Computed values

When TlAgSnFCl5 [Imm2] is calculated with PBEsol, the mean interatomic distance between silver and its 12 nearest neighbouring atoms is 3.491 angstrom.
We ran r²SCAN on Ag5Pd3Al [Imm2] and found that its mean interatomic distance between silver and its 12 nearest neighbouring atoms is 2.847 angstrom.
When PtZn7Ag [Fmm2] is calculated with r²SCAN, the mean interatomic distance between silver and its 12 nearest neighbouring atoms is 2.763 angstrom.
We ran r²SCAN on PdCu3Ag5 [Imm2] and found that its mean interatomic distance between silver and its 12 nearest neighbouring atoms is 2.790 angstrom.
We ran r²SCAN on Nb4Co2Ag [Cmmm] and found that its mean interatomic distance between silver and its 12 nearest neighbouring atoms is 2.741 angstrom.
We ran PBEsol on Mg2Au3Ag2Hg2 [Cm] and found that its mean interatomic distance between silver and its 12 nearest neighbouring atoms is 2.933 angstrom and its mean interatomic distance between mercury and its 12 nearest neighbouring atoms is 2.938 angstrom.
We ran r²SCAN on Zr4Ag3AuZn8 [Imm2] and found that its mean interatomic distance between silver and its 12 nearest neighbouring atoms is 2.889 angstrom.
When Ag2Au6Sn [Imm2] is calculated with r²SCAN, the mean interatomic distance between silver and its 12 nearest neighbouring atoms is 2.948 angstrom.
We ran r²SCAN on Ir2Ni12CuAg [Cmmm] and found that its mean interatomic distance between silver and its 12 nearest neighbouring atoms is 2.600 angstrom.
We ran r²SCAN on Ag4AuSn [C2/m] and found that its mean interatomic distance between silver and its 12 nearest neighbouring atoms is 2.958 angstrom and its mean interatomic distance between gold and its 12 nearest neighbouring atoms is 2.960 angstrom.
We ran r²SCAN on Cu2Ag3Al4 [Fmm2] and found that its mean interatomic distance between silver and its 12 nearest neighbouring atoms is 2.778 angstrom.
We ran PBEsol on Ag2IrCu21 [P2/m] and found that its mean interatomic distance between silver and its 12 nearest neighbouring atoms is 2.634 angstrom and its mean interatomic distance between iridium and its 12 nearest neighbouring atoms is 2.614 angstrom.